DFT results

Compound; Symmetry; System; Method; Remark; Result
In3Ga5Se5S3; No. 156; -; LDA; doubtful: it includes the strain energy of another functional's geometry; formation energy -0.59 eV atom⁻¹
pyrite-type GeN2; No. 205; +0.5% (001) biaxial strain; GGA-PBEsol; -; "hole conductivity effective mass (directional harmonic mean) 0.487 m₀; strain-induced change in total energy 0.687 meV atom⁻¹; average in-plane stress (σ_xx + σ_yy)/2 (tensile > 0) 2.842 GPa"
Mo2SSe3; No. 156; -3% (0001) biaxial strain; GW (G0W0 from PBE); -; theoretical min. direct gap 1.822 eV
C4H10Se; P1; -; r2SCAN+D3(BJ); -; cell volume per atom 9.1 Å3/atom
Sr4Ga6O12S; No. 217; -; r²SCAN; -; average electron effective mass 0.41 m₀
HgInAs; No. 12; -1.2% uniaxial strain parallel to [001]; GGA-PBEsol; doubtful; strain-induced change in total energy 0.614 meV atom⁻¹
Mn2Al; No. 139; -; MACE-MPA-0 (machine-learned potential); -; formation energy -0.26 eV atom⁻¹
La3AgO6; No. 10; -; SevenNet-0+D3(BJ) (machine-learned potential); -; min. optical phonon freq. at Γ (imag. as negative) 58.87 cm^-1
MgGeN2; No. 166; -; GGA-PBEsol; doubtful: the gap is so narrow that the bands may be inverted; hole conductivity effective mass (directional harmonic mean) 0.980 m₀
Gd2CN2O2; No. 164; -0.75% (0001) biaxial strain; DD-RSH-CAM; -; net magnetization 2.00 μB per atom
CuZnS2O8; No. 12; +2.25% (001) biaxial strain; HISS; -; net magnetization 0.08 μB per atom
Sn2Si11C; No. 44; -; GFN1-xTB (tight binding); -; DOS within ~0.4 eV of E_F 0.132 states/eV per atom
MgGe2; No. 191; -; GGA-PBEsol; -; "DOS within ~0.2 eV of E_F 0.407 states/eV per atom; mean Fermi velocity ⟨v_F⟩ 11.23 10⁵ m/s; ΔE relative to R-3m 81.79 meV atom⁻¹"
Mn6CoNi3; No. 99; -; MEAM (force field); -; bulk modulus B_0 157 GPa
C10H16N2S2; No. 2; P = 1 GPa; PET-OMAD-S+D3(BJ) (machine-learned potential); -; cell volume per atom 8.6 Å3/atom
wolframite-type GaTaO4; -; +1% (010) biaxial strain; PET-OMAD-S (machine-learned potential); -; cell volume per atom 10.7 Å3/atom
Y4CSeS; No. 74; -; GGA-PBEsol; -; cell volume per atom 23.1 Å3/atom
TaCdCu; No. 129; -; GGA-PBEsol; -; cell volume per atom 16.3 Å3/atom
Mg2CdSnSe4; No. 25; -; GAM; -; cell volume per atom 25.0 Å3/atom
Ti3NbRu3Co; No. 38; -; MACE-MPA-0 (machine-learned potential); without LO-TO splitting; ω_max(Γ) 317 cm^-1
O; No. 92; P = 6 GPa; SCAN+rVV10; -; maximum site-projected spin moment 0.838 Bohr magnetons
PbCoS2; No. 129; ferromagnetic; GGA-PBEsol; doubtful; maximum site-projected spin moment 0.133 Bohr magnetons
ZnGa2O4 spinel; -; +0.5% (001) biaxial strain; HSE06; -; "theoretical min. direct gap 4.510 eV; strain-induced change in total energy 0.306 meV atom⁻¹; average in-plane stress (σ_xx + σ_yy)/2 (tensile > 0) 1.143 GPa"
Ga2STe2; No. 44; -; HLE17; -; average electron effective mass 0.24 m₀